First-principles data

crystal	symmetry	system	functional	result
2H-molybdenum(IV) telluride	P6₃/mmc, No. 194	two-dimensional (2D) nanosheet, 2-layer-thick film	DFT-LDA	harmonic mean of the directional hole effective masses 2.869 m₀
ZrOS	P213	N substituting for O, 12.5% N	vdW-DF	net spin magnetic moment per cell 0.939 Bohr magnetons; maximum site-projected spin moment 0.411 Bohr magnetons